First-principles data

r²SCAN+rVV10//rev-vdW-DF2 predicts that the reaction IrCp(CO)2* → Ir(cyclo[CCHCHCHCH])(CO)2* + H* on Ir(111) (remark: this method puts whole depositions too far uphill) has a reaction energy (each species adsorbed separately) of -0.44 eV. B2GP-PLYP-D3(BJ)//ωB97X-D3(BJ) gives the appearance of O⁺ from gaseous MoOCl2 under electron impact (co-products: MoCl2 + 2 e⁻) (remark: not checked against measurements) a thermochemical threshold energy at 0 K of 20.54 eV. HSE06 ΔSCF on r²SCAN+rVV10 geometries predicts that an O atom (in CO2; bonded to C, and to Si of the surface) of reacted CO2 (turned into C2H3O2 (with CH3 from the slab, on Si)) on (101) face of alpha-cristobalite (SiO2) bearing 4.9 silicon-bonded CH3 groups per square nanometer (surface coverage 0.61 nm⁻²) (remark: not checked against measurements; other products may be lower) has a core-level O 1s binding-energy shift (relative to O bonded to C in gaseous CO2) of -3.48 eV. r2SCAN meta-GGA predicts that ZrO2 (polar orthorhombic Pca2₁) doped with La on 6.25% of the cation sublattice and charge-balanced by vacancies on 1.56% of O sites ((001) film, εxx = εyy = -2%, single SQS cell (Zr30La2O63)) (remark: not checked against measurements) has a lattice constant a of 5.211 Å, a lattice constant b of 4.997 Å and a lattice constant c of 5.213 Å. RPBE ΔSCF on r²SCAN+rVV10 geometries gives a surface Mo atom (bonded to 2 O and 10 Mo, and to S of the adsorbate; 1.1 Å below the adsorbate-free surface's top heavy atom) beside reacted BuSH (split into C4H9S (on Mo) and H (on Mo)) on Mo(110)-(2×1) with 0.5 ML of O in threefold hollow sites (surface coverage 0.89 nm⁻²) (remark: its lab check passed, but had no case like this; other products may be lower) a core-level Mo 3d5/2 binding energy (from the Fermi level, calibrated to one measured line) of 228.28 eV and a core-level Mo 3d5/2 binding-energy shift (relative to the substrate's own line) of 0.39 eV. r²SCAN+rVV10 predicts that layered hexagonal (held flat) AlN with In on 25% of the cation sites, with the dopants confined to every second basal plane (stress-free, Al36In12N48 cell) has a volume per cation site of 22.15 Å³ and a c/a ratio of 1.295. r²SCAN+rVV10 gives initially bare TiN (100) (5.6 nm⁻² N → O) (0.71 nm² surface cell) (remark: from a provisional projection) a mean O-Ti ICOHP (added O bonded to 5 Ti) of -2.39 eV and a mean O-Ti bond order ICOBI (added O bonded to 5 Ti) of 0.32. r²SCAN+rVV10//rev-vdW-DF2 predicts that CH2CHOH on the (111) surface of rhodium (remark: the same calculation in rev-vdW-DF2 missed its lab check on binding energies; the slab's lower magnetic state isn't used) has a harmonic free energy of adsorption at 10 Pa (200 °C) of -0.29 eV, a harmonic free energy of adsorption at 10 Pa (300 °C) of -0.01 eV and a harmonic free energy of adsorption at 10 Pa (400 °C) of 0.26 eV. r²SCAN+rVV10 on rescaled PBEsol geometries gives the [11-2]-oriented open step edge on the (111) face of aluminium [Fm-3m, #225] (no reconstruction, monolayer-high) (remark: this method missed its lab check; not converged with the slab's thickness or the k-mesh; not resolved from 1) a ratio of step energies (this one's per length to that of the A step (close-packed, with a square microfacet)) of 1.04. harmonic transition-state theory on r²SCAN+rVV10//rev-vdW-DF2 gives the reaction Ta(CH3)3Cl2* → Ta(CH3)2Cl2* + CH3* on Al-terminated Al3Ta(110) (remark: the same calculation in rev-vdW-DF2 missed its lab check on barriers; DFT didn't follow the whole path) a log10 of the backward rate constant in s⁻¹ (300 °C, per site at unit coverages) of -7.5 and a log10 of the reaction probability per collision from the gas (300 °C) of -5.1. r2SCAN meta-GGA gives an In atom (neighbours O at 2.07, 2.14, 2.19, 2.21, 2.22 and 2.42 Å; nearest metal Zn at 2.93 Å; 5.64 Å from the defect) at an O vacancy (charge +1; the missing O was bonded to 2 In and 2 Zn; nearest metals In at 2.0 Å, Zn at 2.1 Å, In at 2.2 Å, Zn at 2.6 Å and Ga at 3.6 Å) in amorphous mixed oxide of indium, gallium and zinc in the atomic proportions 5:1:6 (remark: a learned potential made the glass; this form is never the stable one in HSE06) a net s spin on the atom (in its PAW sphere) of 0.001 electrons, a net p spin on the atom (in its PAW sphere) of 0.001 electrons and a net d spin on the atom (in its PAW sphere) of 0.001 electrons. CCSD(T)//ωB97X-D3(BJ) predicts that gaseous BF2(NH2) (name: aminodifluoroborane) (remark: not checked against measurements) has an adiabatic ionization energy of 10.96 eV. r²SCAN+rVV10 gives a free-standing (101) film of 4 cation layers cut from tetragonal (P42/nmc) ZrO2 (indexed on a 3.6 × 3.6 × 5.2 Å cell, bare) (remark: not checked against measurements; the k-mesh can miss a band edge) an electron affinity (from the bulk band edge, mean of both faces) of 3.01 eV. DFT (PBEsol) gives vacancy-compensated Co-doped Hf0.5Zr0.5O2 (monoclinic, P21/c) with 9.38% Co on cation sites and 4.69% vacancies on O sites (cell and ions relaxed to zero stress, single Zr15Hf14Co3O61 SQS cell) (remark: not checked against measurements) an energy relative to the polar Pca21 phase of -51.1 meV per formula unit. PBEsol on rescaled r²SCAN geometries gives the B-O pair (interstitial B and interstitial O) in Cu [Fm-3m] (108-site supercell, 2.81 Å apart, sharing 2 host neighbours, B beside 6 Cu, O beside 6 Cu) (remark: not checked against measurements; the lone B has another site of nearly the same energy) a binding energy (positive if they attract) of -0.123 eV. ωB97M-V//ωB97X-D3(BJ) gives gaseous MoCl3(NMe2)⁻ (quartet, anion of: trichloro(dimethylamido)molybdenum) an electronic energy of the doublet relative to the quartet of 0.46 eV.